First-principles data

[PBEsol (partly with r2SCAN force constants) + T-matrix] 4H-SiC, Te at the C position, polytype 4H, cubic (k) C lattice site, charge state q = +2 (remark: not checked against measurements; the defect's scattering is probably a little low; a charged defect's resonance can depend on the cell's size; from a small supercell, whose images affect the defect strongly): lowest resonant phonon-scattering frequency (sharp or broad, from the scattering phase shifts) = 3.3 THz